First-principles data

Q: What does rev-vdW-DF2 give for the orthorhombic HfPd6Zn5(010) surface in Cmmm (thickness t = 6.0 Å) (remark: doubtful: it includes the strain energy of another functional's geometry)?
A: The surface formation energy is 1.52 J/m2.

Q: What does DFT (PBEsol) give for the (10-10) surface of Ca2Au3Zn6 in P-62m (13.2 Å film)?
A: The surface formation energy is 1.00 J/m2.

Q: What does MACE-MPA-0 (machine-learned potential) give for the (001) surface of TiTa5W6 in Immm (6.8 Å film)?
A: The surface formation energy is 2.91 J/m2.

Task: estimate the PBEsol+D3 result for the alpha-gallium sesquioxide(0001) surface in R-3c (thickness t = 4.5 Å) (remark: doubtful: it includes the strain energy of another functional's geometry).
Answer: surface formation energy 1.76 J/m2

Q: What does PET-OMAD-S (machine-learned potential) give for the tetragonal SrCuPtGe2(100) surface in I-4m2 (thickness t = 6.4 Å)?
A: The surface formation energy is 0.92 J/m2.

Q: What does DFT (PBEsol) give for the monoclinic FePdSb4(010) surface in P21/c (thickness t = 12.7 Å) (remark: doubtful: the cells may differ in a second way, such as a distortion that only some of them made, so their differences needn't come from the stated change)?
A: The surface formation energy is 0.62 J/m2.

Task: estimate the DFT (PBEsol) result for the orthorhombic VCo2NiSi5(100) surface in Imm2 (thickness t = 7.5 Å).
Answer: surface formation energy 2.07 J/m2

Task: estimate the SevenNet-l3i5 (machine-learned potential) result for the orthorhombic Ca2Cu3O5(100) surface in Cmmm (thickness t = 7.7 Å).
Answer: surface formation energy 0.88 J/m2

Q: What does DFT-LDA give for the orthorhombic Co3Si(010) surface in Cmcm (thickness t = 7.3 Å) (remark: doubtful: it includes the strain energy of another functional's geometry)?
A: The surface formation energy is 3.65 J/m2.

Task: estimate the r2SCAN meta-GGA result for the hexagonal Zr4SnC2Se(11-20) surface in P-6m2 (thickness t = 5.1 Å).
Answer: surface formation energy 1.97 J/m2

Q: What does DFT (PBEsol) give for the (010) surface of Cd2Zn3Se2Te3 in Cm (4.3 Å film)?
A: The surface formation energy is 0.27 J/m2.

Task: estimate the DFT-LDA result for the monoclinic Ca3Ga4Si2(110) surface in C2/m (thickness t = 7.8 Å) (remark: doubtful: it includes the strain energy of another functional's geometry).
Answer: surface formation energy 1.19 J/m2

Task: estimate the r2SCAN meta-GGA result for the tetragonal SrRh2Sn2(101) surface in I4/mmm (thickness t = 8.2 Å).
Answer: surface formation energy 1.17 J/m2

Q: What does DFT (PBEsol) give for the rhombohedral BaPdAg2Ga4(10-10) surface in R-3m (thickness t = 3.8 Å)?
A: The surface formation energy is 0.93 J/m2.

Q: What does DFT (PBEsol) give for the rhombohedral Ru2PtNiAl4(11-20) surface in R-3m (thickness t = 8.4 Å)?
A: The surface formation energy is 2.04 J/m2.

Q: What does MACE-MPA-0 (machine-learned potential) give for the orthorhombic MgHg4SeTe4(010) surface in Imm2 (thickness t = 4.6 Å)?
A: The surface formation energy is 0.12 J/m2.

Q: What does DFT (PBEsol) give for the tetragonal Hg5S2Se2Te(100) surface in I-4m2 (thickness t = 8.7 Å)?
A: The surface formation energy is 0.18 J/m2.

Q: What does r2SCAN meta-GGA give for the monoclinic W2Co3Pt4(110) surface in C2/m (thickness t = 10.3 Å) (remark: doubtful: it includes the strain energy of another functional's geometry)?
A: The surface formation energy is 2.83 J/m2.

Q: What does PET-OMAD-S (machine-learned potential) give for the tetragonal Ag3Te(100) surface in I4/mmm (thickness t = 8.5 Å)?
A: The surface formation energy is 0.65 J/m2.

Task: estimate the r2SCAN meta-GGA result for the tetragonal Sr2NiH5(100) surface in I4mm (thickness t = 10.3 Å).
Answer: surface formation energy 0.78 J/m2

Q: What does r²SCAN+SOC give for the hexagonal HfTiSi(10-10) surface in P-62m (thickness t = 18.0 Å)?
A: The surface formation energy is 2.55 J/m2.

Task: estimate the TPSS result for the (110) surface of Sr2RuH6 in Fm-3m (5.3 Å film) (remark: doubtful: it includes the strain energy of another functional's geometry).
Answer: surface formation energy 0.65 J/m2

Task: estimate the r2SCAN meta-GGA result for the (100) surface of SrGaBi in Pnma (12.5 Å film).
Answer: surface formation energy 0.71 J/m2

Q: What does BEEF-vdW give for the tetragonal Hf4NbZn5(101) surface in P4/mmm (thickness t = 9.8 Å) (remark: doubtful: it includes the strain energy of another functional's geometry)?
A: The surface formation energy is 1.87 J/m2.

Q: What does EAM (force field) give for the (10-11) surface of FeCo2Ni2 in R-3m (8.5 Å film)?
A: The surface formation energy is 2.06 J/m2.

Q: What does HSEsol give for the (010) surface of SrCF in C2/m (6.1 Å film) (remark: doubtful: it includes the strain energy of another functional's geometry)?
A: The surface formation energy is 0.70 J/m2.

Task: estimate the HSEsol result for the cubic ScZrRh2(110) surface in Fm-3m (thickness t = 6.8 Å) (remark: doubtful: it includes the strain energy of another functional's geometry).
Answer: surface formation energy 1.76 J/m2

Task: estimate the BEEF-vdW result for the (001) surface of MgSc3In in Cmcm (9.3 Å film) (remark: doubtful: it includes the strain energy of another functional's geometry).
Answer: surface formation energy 1.15 J/m2

Q: What does MACE-MPA-0 (machine-learned potential) give for the tetragonal Ti2TaNi(110) surface in P4/mmm (thickness t = 6.3 Å)?
A: The surface formation energy is 1.93 J/m2.

Task: estimate the SevenNet-l3i5 (machine-learned potential) result for the (11-20) surface of ZrTa2NbN4 in P-6m2 (7.5 Å film).
Answer: surface formation energy 1.94 J/m2

Task: estimate the HSE03 result for the orthorhombic Sr3Mg2Au3Sn(110) surface in Amm2 (thickness t = 8.2 Å) (remark: doubtful: it includes the strain energy of another functional's geometry).
Answer: surface formation energy 0.73 J/m2

Task: estimate the OFR2 result for the tetragonal VIr2Zn(110) surface in P4/mmm (thickness t = 9.9 Å) (remark: doubtful: it includes the strain energy of another functional's geometry).
Answer: surface formation energy 2.57 J/m2